Calculated properties

Q: What does r2SCAN+D3 give for melt-quenched amorphous Ga–Si–Sb–Se (6 at.% Ga, 6 at.% Si, 25 at.% Sb and 63 at.% Se) (remark: a learned potential made the glass)?
A: The formation energy is -0.279 eV atom⁻¹.

Q: What does r2SCAN+D3 give for melt-quenched amorphous Ge–Si–Sb–Te–S (28 at.% Ge, 17 at.% Si, 8 at.% Sb, 17.9 at.% Te and 29.1 at.% S) (remark: a learned potential made the glass)?
A: The formation energy is -0.157 eV atom⁻¹.

Task: estimate the DFT (r2SCAN) result for amorphous Si44Sr44Al12 oxide (remark: a learned potential made the glass).
Answer: formation energy -3.159 eV atom⁻¹

Q: What does DFT (r2SCAN) give for melt-quenched amorphous silicon aluminum oxide (Al/(Si+Al) = 0.18) (remark: a learned potential made the glass)?
A: The formation energy is -2.929 eV atom⁻¹.

Task: estimate the DFT (r2SCAN) result for melt-quenched amorphous Al-Si-O-N (cation ratio Al:Si = 50:50, N/(N+O) = 0.12) (remark: a learned potential made the glass).
Answer: formation energy -2.736 eV atom⁻¹

Task: estimate the DFT (r2SCAN) result for melt-quenched amorphous SiYTaAlOx (Si:Y:Ta:Al = 34:28:27:11) (remark: a learned potential made the glass).
Answer: formation energy -3.192 eV atom⁻¹

Q: What does DFT (r2SCAN) give for amorphous Si94Al6 oxynitride with 8% N (remark: a learned potential made the glass)?
A: The formation energy is -2.720 eV atom⁻¹.

Task: estimate the DFT (r2SCAN) result for melt-quenched amorphous Si-Y-Al-O-N (cation ratio Si:Y:Al = 52:42:6, N/(N+O) = 0.12) (remark: a learned potential made the glass).
Answer: formation energy -3.062 eV atom⁻¹

Task: estimate the DFT (r2SCAN) result for melt-quenched amorphous SiAlMgOx (Si:Al:Mg = 57:23:20) (remark: a learned potential made the glass).
Answer: formation energy -2.955 eV atom⁻¹

Task: estimate the DFT (r2SCAN) result for melt-quenched amorphous SiAlScOx (Si:Al:Sc = 48:43:9) (remark: a learned potential made the glass).
Answer: formation energy -3.042 eV atom⁻¹

Task: estimate the DFT (r2SCAN) result for melt-quenched amorphous AlSiTiOx (Al:Si:Ti = 68:26:6) (remark: a learned potential made the glass).
Answer: formation energy -3.057 eV atom⁻¹

Q: What does DFT (r2SCAN) give for amorphous Al57Si35Ti8 oxide (remark: a learned potential made the glass)?
A: The formation energy is -3.033 eV atom⁻¹.

Q: What does DFT (r2SCAN) give for melt-quenched amorphous Si-Y-La-O-N (cation ratio Si:Y:La = 68:19:13, N/(N+O) = 0.29) (remark: a learned potential made the glass)?
A: The formation energy is -2.605 eV atom⁻¹.

Task: estimate the DFT (r2SCAN) result for amorphous Si84Ta16 oxide (remark: a learned potential made the glass).
Answer: formation energy -2.900 eV atom⁻¹

Task: estimate the r2SCAN+D3 result for melt-quenched amorphous Ga–Sb–Se–S (8 at.% Ga, 7 at.% Sb, 72.2 at.% Se and 12.8 at.% S) (remark: a learned potential made the glass).
Answer: formation energy -0.073 eV atom⁻¹

Q: What does r2SCAN+D3 give for melt-quenched amorphous Ge–Sb–Te–Se (31 at.% Ge, 21 at.% Sb, 21.6 at.% Te and 26.4 at.% Se) (remark: a learned potential made the glass)?
A: The formation energy is -0.037 eV atom⁻¹.